Simulation summary

Crystal & Space group & Case & Method & A$_{iso}$(¹³C) [MHz] & b(¹³C) (where A∥ = a + 2b) [MHz] & Voronoi spin population of the atom [electrons] & l = 0 projected spin population in the atom's PAW sphere [electrons] & p-orbital spin population in the atom's PAW sphere [electrons] \\
\hline
4H-silicon carbide & P6$_{3}$mc, no. 186 & C–H complex (C$_\text{i}$–H$_\text{i}$), 4H polytype, charge 0, spin 1/2, about Cs symmetry, nucleus: C with 4 Si at 1.85 to 1.91 Å, 2.75 Å from the atom with the most spin, mean of 2 alike & HSE & 29.5 & 2.91 & 0.029 & 0.004 & 0.013 \\